Calculated properties

The reaction O-H* + Ru(cymene)(chd) → O-Ru(cymene)(chd·H)* (Ru(cymene)(chd) = (1,3-cyclohexadiene)(p-cymene)ruthenium) at a full inhibitor layer of bis(dimethylamino)dimethylsilane (bound by SiMe2(NMe2)2 + H* → SiC4H12N* + C2H7N; 2.1 per nm²) on a-SiO2 (4.1 OH/nm²) (A = 1.45 nm² per cell) was studied in ωB97M-V//r²SCAN+rVV10 (remark: not checked against measurements; one patch of a glass that a learned potential made; the slab has a lower form), where its reaction energy (from the separated reactants to the adsorbed products) equals 0.17 eV. An O atom (bonded to 2 In, 1 Ga and 1 Zn; 2.61 Å from the defect) at an O vacancy holding two H (charge 0; as two H on metals; the missing O was bonded to 2 Ga and 1 Zn; nearest metals Zn at 1.8 Å, Ga at 2.0 Å, Ga at 2.2 Å, In at 3.6 Å and Zn at 3.7 Å) in a-InGaZnO4 (cooling rate 270 K/ps) was studied in r²SCAN (remark: such values missed their lab check; a learned potential made the glass; includes a lasting rearrangement of the glass), where its quadrupole coupling C_Q of ¹⁷O equals 2.54 MHz and its field-gradient asymmetry η equals 0.22.